DFT results

strontium thiocyanate (C2/c, No. 15); a fit to the RPA's screening (on r²SCAN's bands); range-separation parameter μ 1.29 Å⁻¹
MgZn2Te3 (Cc); a fit to the RPA's screening (on r²SCAN's bands); range-separation parameter μ 1.14 Å⁻¹
Ca$_2$K$_2$Si$_2$O$_7$ (P6$_3$/mcm, No. 193); a fit to the RPA's screening (on r²SCAN's bands); range-separation parameter μ 1.36 Å⁻¹
MgTeO4 (P21/c); a fit to the RPA's screening (on r²SCAN's bands); range-separation parameter μ 1.44 Å⁻¹
SbSe$_2$ (C2/m, No. 12); a fit to the RPA's screening (on r²SCAN's bands); range-separation parameter μ 1.19 Å⁻¹
InZnAsTe (R3m, No. 160); a fit to the RPA's screening (on r²SCAN's bands); range-separation parameter μ 1.16 Å⁻¹
Cd3ZnS4 (I-42m); a fit to the RPA's screening (on r²SCAN's bands); range-separation parameter μ 1.24 Å⁻¹
ZrGeO4 (I41/a); a fit to the RPA's screening (on r²SCAN's bands); range-separation parameter μ 1.50 Å⁻¹